r2SCAN+rVV10 predicts that (Er, F) co-doped anatase TiO2 (1 Er_Ti + 1 F_O in 16 f.u.) (cell relaxed to zero stress, most favorable configuration found, in space group Pm) (remark: not checked against measurements) has an avg. bond distance for Ti of 1.942 angstrom, a minimum Ti bond distance d_min of 1.851 angstrom, an effective coordination number (ECoN) of Ti of 5.8, a largest titanium shift from the ideal position of 0.18 angstrom, an avg. bond distance for Er of 2.172 angstrom and a minimum Er bond distance d_min of 2.096 angstrom.